Within PET-OMat-S (machine-learned potential), Ni₈CuRhAl₁₀ in I4/mmm (biaxially strained by +1.5% in the (001) plane) is found to have an elastic strain energy of 2.407 meV atom⁻¹ and an average in-plane stress (σ_xx + σ_yy)/2 (tensile > 0) of 2.116 GPa.
H₂V₂O₅ in C2/m (+2.4% biaxial strain parallel to (001), zero out-of-plane strain) was studied in PET-OMat-S (machine-learned potential), where its elastic strain energy equals 10.30 meV atom⁻¹ and its average in-plane stress (σ_xx + σ_yy)/2 (tensile > 0) equals 6.593 GPa.
KLiCrO₄ in I4̄ (biaxially strained by +2% in the (001) plane) was studied in r²SCAN, where its elastic strain energy equals 1.051 meV atom⁻¹ and its average in-plane stress (σ_xx + σ_yy)/2 (tensile > 0) equals 0.642 GPa.
Within r²SCAN, beta-CuCNS in R3m (biaxially strained by -1% in the (101̄0) plane) is found to have an elastic strain energy of 1.640 meV atom⁻¹ and an average in-plane stress (σ_xx + σ_yy)/2 (tensile > 0) of -1.361 GPa.
Within MACE-MPA-0+D3(BJ) (machine-learned potential), Ga₂SiSe in I4̄2d ([100]–[001] shear strain: +1.5%) is found to have an elastic strain energy of 0.451 meV atom⁻¹ and a shear stress τ of 0.424 GPa.
Within r²SCAN, Sn₃SeTe₂ in P3̄m1 (uniaxial strain ∥ [0001]: +1%, transverse dimensions constant) is found to have an elastic strain energy of 0.659 meV atom⁻¹ and an applied uniaxial stress (σ > 0 for tension) of 0.707 GPa.
B20 PtAl in P2₁3 ([110] axis strained uniaxially by +1.5%) was studied in MEAM (force field), where its elastic strain energy equals 1.618 meV atom⁻¹ and its applied uniaxial stress (σ > 0 for tension) equals 2.215 GPa.
Within PBEsol, 6H-zinc sulfide in P6₃mc (biaxially strained by +1% in the (101̄0) plane) is found to have an elastic strain energy of 1.358 meV atom⁻¹ and an average in-plane stress (σ_xx + σ_yy)/2 (tensile > 0) of 1.371 GPa.